Calculated properties

* PuZnPO [No. 166]: DFT-r2SCAN formation energy -1.9 eV/atom
* Sr2Ni4SnSb3 [No. 115]: DFT-r2SCAN colour CIELAB (L*) 69, colour CIELAB (a*) 7, colour CIELAB (b*) 11, colour CIELAB (C*) 13
* La3Ni3Bi4 [No. 220]: DFT-r2SCAN permittivity at 633 nm (ε1) 12, permittivity at 633 nm (ε2) 17
* Pd2Pt2SeS3 [No. 115]: DFT-r2SCAN absorption of a small sphere in water (400 to 700 nm) 9.2 μm²/μm³, absorption of a small sphere in water (700 to 1350 nm) 1.2 μm²/μm³
* LiSiBO4 [I-4]: DFT-r2SCAN quadrupole coupling size (O) 5.39 MHz, highest NQR line (O) 1.55 MHz
* SrCu2GeSe4 [No. 31]: r²SCAN+rVV10 distance to the next valence band 0.17 eV
* Sr4MgFe2O6S2 [No. 115]: DFT-r2SCAN Neel temperature 463 K, mean field temperature 1070 K, Curie Weiss temperature -1080 K, magnon bandwidth 116 meV, fastest magnon speed 48 km/s
* SrPtIn4 [Cmcm]: DFT-r2SCAN volume 25 Å³/atom
* CsNaMg2Sb2 [No. 99]: r²SCAN+rVV10 electron effective mass 0.21 m_e
* CaYPtZn [No. 38]: DFT-r2SCAN permittivity at 633 nm (ε1) -8.6, permittivity at 633 nm (ε2) 14
* TaOI2Cl [No. 12]: r²SCAN+rVV10 electron effective mass 3.60 m_e
* RbCuAl(PO4)2 [No. 14]: DFT-r2SCAN shear modulus 39.4 GPa, Young's modulus 98.0 GPa, Poisson ratio 0.24, density 3.69 g/cm³, hydrostatic bulk modulus 60.7 GPa, universal anisotropy index 0.48